First-principles data

r2SCAN+rVV10//rev-vdW-DF2 gives CH2CHC adsorbed on Si-terminated C49-TiSi2(021) (axes a < c < b) (remark: the same calculation in rev-vdW-DF2 missed its lab check) a formation energy ΔE_f with respect to gaseous CH₄ and H₂ of 3.24 eV.

rev-vdW-DF2 predicts that adsorbed O atom on Si-terminated t-WSi₂(112) (remark: this method missed its lab check; the surface itself rearranges) has a formation energy ΔE_f with respect to gaseous H₂O and H₂ of -0.95 eV.

HSE06 predicts that fluorine substituting for oxygen in amorphous InGaZnO₄ generated with a cooling rate of 3 K/ps (in place of O that had bonds to Ga (1.85 Å), Zn (1.96 Å) and In (2.16 and 2.38 Å), n-type limit (E_F at CBM), ½F₂ and ½O₂ reservoirs) (remark: a learned potential made the glass; not checked against measurements; one site in one model) has a ΔE_f (charge +1) of -0.04 eV.

DD-PBE0 gives an O₂ molecule at an interstitial site in amorphous InGaZnO with an In:Ga:Zn ratio of 2:1:2 (at a site beside a void where it rests at charge 0 as a triplet O2 molecule, with O bonded to Zn at 2.35 Å, and O bonded to In at 2.56 Å, Fermi level at the conduction band minimum, against O2 gas) (remark: a learned potential made the glass; not checked against measurements, and a related check on crystals missed; without dispersion; one site in one model) a ΔE_f (charge 0) of 1.40 eV, a ΔE_f (charge -1) of 0.45 eV and a ΔE_f (charge -2) of -0.33 eV.

optB88-vdW//rev-vdW-DF2 gives the AlFI₃ adsorbate on the Al/Ir-terminated IrAl(110) facet (remark: the same calculation in rev-vdW-DF2 missed its lab check; a bond is so stretched that an adsorbate may be little more than its pieces; some starts fell apart, so it may be short-lived) an E_f (vs. Al(s), HF(g), HI(g), H₂(g)) of -7.70 eV.

r2SCAN gives an O vacancy filled by one H in amorphous In-Ga-Zn oxide, In:Ga:Zn atomic ratio 1:1:2 (mean over sites, Fermi level at the conduction band minimum, against ½O₂ and ½H₂) (remark: a learned potential made the glass; not checked against measurements) a ΔE_f (charge +1) of 3.11 eV.

HISS gives amorphous indium gallium oxide (In:Ga = 2:1 in atomic ratio) with interstitial oxygen (site forming a peroxide in charge state 0, one O bonded to Ga (1.86 Å) and In (2.17 Å), the other to two In (2.22 and 2.52 Å), Fermi level at the CBM, relative to ½O₂) (remark: a learned potential made the glass; not checked against measurements, and a related check on crystals missed; a single hole may be bound too weakly; one site in one model; includes a lasting rearrangement of the glass; a lower form of another sort isn't counted) a ΔE_f (charge -1) of -0.08 eV.

HISS gives an O vacancy near the interface of HfO2 on Si(001) (0.3 Å into the amorphous HfO2 from interface 1, the upper (001) face of Si against HfO2, at a site bonded to 1 Hf + 2 Si, Fermi level at the VBM of Si, against O2 molecules) (remark: one site in one model; a lower structure may be missing; not checked against measurements) a ΔE_f, charge state +2 of 5.20 eV.

r2SCAN+rVV10//rev-vdW-DF2 predicts that the CH₂CN adsorbate on the Co/Si-terminated CoSi₂(110) facet (remark: the same calculation in rev-vdW-DF2 missed its lab check) has a formation energy relative to CH₄(g), NH₃(g) and H₂(g) of 3.07 eV.

HISS gives substitutional Cl on the O site in amorphous In-Zn-O (In:Zn = 1:5) (E_F = E_C, relative to ½Cl₂ and ½O₂, O site with Zn neighbors at 1.94, 1.94, 2.03 and 2.14 Å in the pristine host) (remark: a learned potential made the glass; not checked against measurements; one site in one model) a ΔE_f (charge +1) of 1.01 eV.

RPBE//rev-vdW-DF2 gives atomic H adsorbed on Al-terminated θ-CuAl2(001) precovered with 4.1 CH3 per nm² (in-plane cell area 1.46 nm²) (remark: the same calculation in rev-vdW-DF2 missed its lab check on clean surfaces; the surface itself rearranges) an E_form (ref. H₂(g)) of -0.04 eV and an adsorption energy difference from the bare surface (positive if weaker) of 0.00 eV.

r2SCAN predicts that a +2 charged peroxide defect (self-trapped holes) in amorphous indium gallium zinc oxide (In:Ga:Zn = 3:2:1) (on atoms within a few Å of an O site at the top of the valence band, originally bonded to Ga at 2.01 Å, In at 2.12 Å, In at 2.12 Å, Zn at 2.15 Å, Fermi level at the conduction band minimum, against the perfect film) (remark: a learned potential made the glass; not checked against measurements, and a related check on crystals missed; one site in one model; the holes would rather be in the valence band) has a ΔE_f (charge +2) of 3.06 eV.

HSE06 predicts that fluorine interstitial (F_i) in a-In-Ga-Zn-O with In:Ga:Zn = 2:2:1 (fluoride site in the -1 state, F–cation distances 1.96 Å (Zn) and 2.10 Å (In), E_F at the CB edge, ref. ½F₂) (remark: a learned potential made the glass; not checked against measurements; one site in one model) has a ΔE_f (charge -1) of -3.33 eV.

DD-PBE0 predicts that the O-site N dopant in amorphous InGaZnO (In/Ga/Zn = 2/1/3) (mean over sites, Fermi level at the conduction band minimum, against ½N₂ and ½O₂) (remark: a learned potential made the glass; not checked against measurements, and a related check on crystals missed) has a ΔE_f (charge +1) of 5.62 eV and a ΔE_f (charge -1) of 3.75 eV.

r2SCAN gives an O vacancy near the interface of Hf₀.₅Zr₀.₅O₂/SiO₂ on the Si(001) substrate (0.9 Å into the amorphous Hf0.5Zr0.5O2 from interface 3, the second interface of SiO2 with Hf0.5Zr0.5O2, at a site bonded to 1 Si + 2 Zr, Fermi level at the VBM of Si, against O2 molecules) (remark: one site in one model; not checked against measurements) a ΔE_f, charge state +1 of 6.66 eV, a ΔE_f, charge state 0 of 6.09 eV and a ΔE_f, charge state -1 of 7.10 eV.

r2SCAN+rVV10//rev-vdW-DF2 predicts that the SiClCH₃ adsorbate on the Si/Ti-terminated Ti₅Si₃(0001) facet (remark: the same calculation in rev-vdW-DF2 missed its lab check; run without spin, with rev-vdW-DF2's change with spin added; the program warned about an electronic state; some starts fell apart, so it may be short-lived) has a formation energy relative to CH₄(g), SiH₄(g), HCl(g) and H₂(g) of -2.38 eV.

r2SCAN+rVV10//rev-vdW-DF2 gives OSiO adsorbed on Al/Ni-terminated NiAl(110) (remark: the same calculation in rev-vdW-DF2 missed its lab check) a formation energy relative to H₂O(g), SiH₄(g) and H₂(g) of -2.43 eV.

r2SCAN predicts that amorphous indium zinc oxide (In:Zn = 1:2 in atomic ratio) with interstitial oxygen (at a site where it rests at charge 0 as a peroxide ion, with O bonded to Zn at 1.95 Å, Zn at 2.30 Å, In at 2.31 Å, and O bonded to Zn at 1.93 Å, Zn at 2.11 Å, Zn at 2.41 Å, Fermi level at the conduction band minimum, against ½O2) (remark: a learned potential made the glass; not checked against measurements, and a related check on crystals missed; a single hole may be bound too weakly; one site in one model) has a ΔE_f (charge -1) of 0.00 eV.

rev-vdW-DF2 predicts that H* on Mo(110) with 5.3 pre-adsorbed C* per nm² (in-plane cell area 1.12 nm²) (remark: this method missed its lab check on clean surfaces; the surface itself rearranges; the layer rearranges into a lower form than its reference) has an E_form (ref. H₂(g)) of -0.86 eV and an adsorption energy difference from the bare surface (positive if weaker) of -0.16 eV.

r2SCAN+rVV10//rev-vdW-DF2 gives CHOH adsorbed on Mo/N-terminated β-Mo2N(001) (remark: the same calculation in rev-vdW-DF2 missed its lab check; the program warned about an electronic state; some starts fell apart, so it may be short-lived) a formation energy relative to CH₄(g), H₂O(g) and H₂(g) of 1.09 eV.

HSE06 (relaxed in HSE06) gives a substitutional fluorine impurity (F_O) in amorphous In₂O₃ (E_F = E_C, relative to ½F₂ and ½O₂, O site with In neighbors at 2.17, 2.18, 2.29 and 2.37 Å in the pristine host) (remark: a learned potential made the glass; not checked against measurements; one site in one model) a ΔE_f (charge +1) of -2.21 eV and a ΔE_f (charge -1) of 0.74 eV.

optB88-vdW//rev-vdW-DF2 gives MoF on Si-terminated Mo₃Si(110) (remark: the same calculation in rev-vdW-DF2 missed its lab check) a formation energy relative to Mo(s), HF(g) and H₂(g) of -0.54 eV.

r2SCAN+rVV10//rev-vdW-DF2 gives SiF₃ on the Mo/Si-terminated (110) surface of tetragonal MoSi₂ (remark: the same calculation in rev-vdW-DF2 missed its lab check) a formation energy relative to HF(g), SiH₄(g) and H₂(g) of -5.14 eV.

HISS gives vacant O site near the junction of Al₂O₃ with the (001) surface of Si (0.2 Å into the amorphous Al2O3 from interface 1, the upper (001) face of Si against Al2O3, at a site bonded to 1 Al + 2 Si, Fermi level at the VBM of Si, against O2 molecules) (remark: one site in one model; not checked against measurements) a ΔE_f, charge state 0 of 4.78 eV.

optB88-vdW//rev-vdW-DF2 gives Ti(cyclo[CCHCHCHCHCH]) adsorbed on N/Ti-terminated TiN(100) (remark: the same calculation in rev-vdW-DF2 missed its lab check) a formation energy relative to Ti(s), CH₄(g) and H₂(g) of 6.80 eV.

DD-PBE0 predicts that F on O's site in amorphous In-Ga-Zn oxide (In:Ga:Zn = 1:3:2) (mean over sites, Fermi level at the conduction band minimum, against ½F2 and ½O2) (remark: a learned potential made the glass; not checked against measurements) has a ΔE_f (charge +1) of 0.28 eV.

HISS predicts that substitutional N on the O site in amorphous In-Ga-O (In:Ga = 1:2) (O site originally coordinated by two Ga (1.81, 1.86 Å) and one In (2.06 Å), Fermi level at the CBM, referenced to ½N₂ and ½O₂) (remark: a learned potential made the glass; not checked against measurements, and a related check on crystals missed; a single hole may be bound too weakly; one site in one model) has a ΔE_f (charge 0) of 4.79 eV.

HSE06 gives amorphous indium zinc oxide (In:Zn = 5:1 in atomic ratio) with interstitial oxygen (peroxide dumbbell when relaxed at charge 0, O–In bonds of 2.16/2.24 Å at one end and 2.16/2.28 Å at the other, ε_F at CBM, vs. ½O₂) (remark: a learned potential made the glass; not checked against measurements, and a related check on crystals missed; a single hole may be bound too weakly; one site in one model; includes a lasting rearrangement of the glass) a ΔE_f (charge -1) of 0.72 eV.

r2SCAN+rVV10//rev-vdW-DF2 predicts that cyclic CH(SiI₂)CHCHCHCH adsorbed on Si-terminated NbSi₂(101̄2) (remark: the same calculation in rev-vdW-DF2 missed its lab check; a bond is so stretched that an adsorbate may be little more than its pieces; some starts fell apart, so it may be short-lived) has a formation energy relative to HI(g), SiH₄(g), CH₄(g) and H₂(g) of 2.85 eV.

RPBE//rev-vdW-DF2 predicts that CH₃C(CH₃)NC on Ni/Si-terminated NiSi(111) with 13.0 preadsorbed Si atoms per nm² (in-plane cell area 1.16 nm²) (remark: the same calculation in rev-vdW-DF2 missed its lab check on clean surfaces) has a formation energy relative to CH₄(g), NH₃(g) and H₂(g) of 5.90 eV and an adsorption energy difference from the bare surface (positive if weaker) of 0.66 eV.

rev-vdW-DF2 gives H* on Ru(0001) with 5.9 pre-adsorbed N* per nm² (in-plane cell area 1.02 nm²) (remark: this method missed its lab check on clean surfaces) an E_form (ref. H₂(g)) of -0.44 eV and an adsorption energy difference from the bare surface (positive if weaker) of 0.18 eV.

HSE06 gives amorphous In-Zn-O (In:Zn = 1:3) containing one interstitial O₂ molecule (at a site next to a void, relaxing in charge state 0 to triplet O₂ with one O not bonded to any metal and the other bonded to Zn at 2.27 Å, Fermi level at the CBM, relative to O₂ gas) (remark: a learned potential made the glass; not checked against measurements, and a related check on crystals missed; without dispersion; one site in one model; includes a lasting rearrangement of the glass) a ΔE_f (charge -2) of 0.34 eV.